Computed values

| formula | symmetry | system | theory | remark | result |
|---|---|---|---|---|---|
| molybdenum monophosphide (MoP) | P-6m2, no. 187 | Ru(P) defect | RPBE on r²SCAN geometries | not checked against measurements | solution energy (against bulk Ru and bulk P) 4.24 eV |
| Si_Al at the 180° domain wall parallel to (21-30) in hexagonal wurtzite AlN | - | IDB* wall with one kink per 2.5 unit cells, moving by kink propagation, q = +1, wall area per defect 123 Å² | r²SCAN on r²SCAN+rVV10 geometries | not checked against measurements; uncorrected for its images' field, which can attract the wall | barrier for the wall to step through the defect (easier direction) 1.707 eV; barrier for the wall to step through the defect (harder direction) 1.707 eV; highest overall climb for the wall to pass the defect (easier direction) 1.707 eV; highest overall climb for the wall to pass the defect (harder direction) 1.768 eV |
| gas-phase reaction CH2I2 → CHI2 + H | - | - | a collision-limit estimate on ωB97M-V//PBE0-D3(BJ) | not checked against measurements | log10 of an upper bound on the high-pressure rate constant in s⁻¹ (200 °C) -27.5; log10 of an upper bound on the high-pressure rate constant in s⁻¹ (300 °C) -19.7; log10 of an upper bound on the high-pressure rate constant in s⁻¹ (400 °C) -14.1 |
| Cu | Fm-3m | solute Al on the (100) surface, unreconstructed, with the step along [011], on the vicinal (9 -1 1) surface with terraces 11.4 Å wide, one Al per 7.6 Å of step, with Al in place of a step-edge Cu atom | DFT (PBEsol) | - | height above the unrelaxed step edge -0.02 Å; offset from the unrelaxed step edge towards the lower terrace -0.02 Å; shortest Al-Cu distance 2.50 Å |
| (101)-oriented alpha-cristobalite SiO2 with 4.9 surface NH2 sites per nm² | - | gain peak (mostly the C-H stretch of CH2 bonded to C and N) in the infrared difference spectrum (after less before, reacting groups only, field normal to the surface, 20 cm-1 line width) of the step N-H* + Hf(NEtMe)4 → N-Hf(NEtMe)3* + HNEtMe, 1.6 nm² surface cell | r²SCAN+rVV10 | such values missed their lab check in r2SCAN+rVV10; one of several forms of this termination; the product may have lower forms | harmonic wavenumber 2974 cm-1 |
| 3C-carborundum | - | Sb(C) defect, charge state +1 | HSE06 (partly with r²SCAN force constants) + T-matrix | not checked against measurements; the defect's scattering is probably a little low; a weak resonance can come from the cell's size | resonant phonon-scattering frequency 4.1 THz |
| InGaZnO4 quenched into the amorphous state at 270 K ps⁻¹ | - | Ga atom (neighbours O at 1.85, 1.90, 1.97 and 2.02 Å; H at 1.72 Å; nearest metal Ga at 2.88 Å; 1.72 Å from the defect) at interstitial H (charge -1; as H on metal; nearest metals Ga at 1.7 Å, In at 2.0 Å, In at 2.7 Å, Ga at 3.1 Å and Ga at 3.1 Å) | r²SCAN ΔSCF | not checked against measurements; a learned potential made the glass; usually not the lowest form at this charge; without the cell's charged background, about 0.2 eV higher per unit of positive charge | core-level Ga 2p binding-energy shift (relative to its element's mean in the defect-free film) 0.16 eV |
| a single Cu adatom on Al(110) | - | - | transition-state theory on PBEsol with r²SCAN+rVV10's prefactor | the same calculation in r2SCAN+rVV10 missed its lab check on barriers; the adatom is metastable, as it's lower once it enters or rearranges the surface | rate per path of hopping in the easiest direction (25 °C) 4600 s⁻¹; rate per path of hopping in the easiest direction (100 °C) 280000 s⁻¹; rate per path of hopping in the easiest direction (250 °C) 3.1e+07 s⁻¹; rate per path of hopping in the easiest direction (400 °C) 4.2e+08 s⁻¹ |
| gas-phase dissociative ionization e⁻ + HfCpBr3 → HfCpBr2 + Br⁺ + 2 e⁻ | - | - | B2GP-PLYP-D3(BJ)//ωB97X-D3(BJ) | not checked against measurements | thermochemical threshold energy at 0 K 16.14 eV |
| the aqueous cleavage of the Ge-O bond of Ge(OH)F2-OGe(OH)3 (a cluster model of GeO2) by OH⁻ | - | 3 further explicit waters, etchant at 1 mol/L, associative path | ωB97M-V/SMD//B3LYP-D4 | this method missed its lab check | electronic energy of the third intermediate relative to the separated reactants (adduct) -199.3 kJ/mol; electronic energy of the fourth transition state relative to the separated reactants (Ge-O forms) -156.8 kJ/mol; electronic energy of the fourth intermediate relative to the separated reactants (adduct) -174.0 kJ/mol; electronic energy of the fifth transition state relative to the separated reactants (2 H transfers) -136.0 kJ/mol; electronic energy of the fifth intermediate relative to the separated reactants (adduct) -159.7 kJ/mol; electronic energy of the sixth transition state relative to the separated reactants (Ge-O breaks) -162.1 kJ/mol |
| slab model of the orthorhombic Pca21 Hf0.5Zr0.5O2 (001) surface (free-standing, 12 cation layers) | - | polar axis along c, alternating Hf and Zr planes, clean surfaces labeled by the as-cut polarization | LDA on r²SCAN+rVV10 geometries | not checked against measurements | energy of the crystal that it was cut from relative to the bulk monoclinic (P21/c) phase 43.9 meV per cation |
| amorphous In-Ga-Zn oxide (In:Ga:Zn = 1:1:4) | - | Zn atom (bonded to 4 O; 3.37 Å from the defect) at an O vacancy (charge 0; the missing O was bonded to 4 Zn; nearest metals Zn at 1.5 Å, Zn at 1.8 Å, Zn at 1.9 Å, Zn at 2.8 Å and Zn at 3.3 Å) | r2SCAN meta-GGA | such values missed their lab check; a learned potential made the glass | quadrupole coupling C_Q of ⁶⁷Zn 20.1 MHz; field-gradient asymmetry η 0.61 |
| cleavage of the Si–O bond by aqueous HF2⁻ in the Si(OH)3-OSiH3 cluster model of SiO2 | - | 4 additional explicit water molecules, 1 M etchant, associative mechanism | r²SCAN-D4/SMD//B3LYP-D4 | this method missed its lab check | Gibbs energy barrier at 25 °C (largest rise from the reactants or any minimum reached first) 47.1 kJ/mol; log10 of the Eyring rate per bond in s⁻¹ (25 °C, 1 mol/L of etchant) 4.5 |
| HfSb | P2_13, no. 198 | r2SCAN-optimized geometry | LAK + Boltzmann transport with a constant mean free path | the same calculation in r2SCAN missed its lab check; the mean Hall coefficient's sign depends on the scattering that is assumed | ordinary weak-field Hall coefficient at 295 K (negative if electron-like) 0.987 ×10⁻¹⁰ m³/C |
| splitting of Co(CH2CHCH2)(CO)3* into Co(CH2CHCH2)(CO)2* and CO* on the CoSi2(111) surface with silicon as the outermost layer | - | - | r²SCAN+rVV10//rev-vdW-DF2 | the same calculation in rev-vdW-DF2 missed its lab check; an adsorbed state has a lower form, perhaps behind a barrier | activation barrier from the adsorbed reactant 0.10 eV |
| alpha-Al2O3 | R-3c | interstitial C, charge +4, no free-carrier scattering, 1e20 defects/cm³, averaged over directions | HSE06 (partly with r²SCAN force constants) + T-matrix and Boltzmann transport | the same calculation in r2SCAN missed its lab check on dopants that give free carriers; the defect's scattering is probably a little low | lattice thermal conductivity at 300 K (with only the defect's force-constant change, as if it had no mass) 27.8 W/(m K) |